Calculated properties

hexagonal lanthanum oxide [No. 164], O vacancy, charge +1, spin 1/2, on the O site with 6 La at a mean 2.73 Å, about D3d symmetry, nucleus: La with 7 O at 2.35 to 2.75 Å, 3.82 Å from the atom with the most spin, mean of 6 alike by PBEsol on HSE06 geometries → net unpaired spin inside the atomic Voronoi polyhedron 0.001 electrons
Hf0.5Zr0.5O2:Mg (Pca2₁, 3.12% cation-site substitution, 1.56% of O sites vacant for charge balance), biaxially strained (+2%) (111) film, single Zr16Hf15MgO63 SQS, coherent polarization reversal, O-crossing path through Pbcm (cation planes traversed) by r²SCAN+rVV10 (remark: this method missed its lab check; real films switch at far lower fields) → forward intrinsic coercive field (maximum-slope estimate from the switching path) 17.0 MV/cm, homogeneous-switching coercive field from the path's steepest slope, backward 15.9 MV/cm
a free-standing (100) film of 6 cation layers cut from monoclinic (P21/c) ZrO2, with 2 × (O replaced by NH) on each face per 28 Å² cell by HSE06 on r²SCAN+rVV10 geometries (remark: not checked against measurements; sensitive to the arrangement of H) → absolute value of the vacuum-level discontinuity across the film 0.00 eV, shift in bulk-based ionization potential from the bare-slab value (averaged over both surfaces) -1.70 eV
a-Si3N4 with an areal density of 4.3 per nm² for NH2 and 4.3 per nm² for NH, reaction BuNH2 → C4H11N* (in which the surface's N-Si bond parts; BuNH2 = butylamine), slab cell with a surface area of 1.16 nm² by rev-vdW-DF2//r²SCAN+rVV10 (remark: not checked against measurements; its edge-sharing tetrahedra may be unusually reactive; one patch of a glass that a learned potential made; other bonds change too; the slab has a lower form) → reaction energy from the separated reactants to the adsorbed products, with the surface annealed -1.39 eV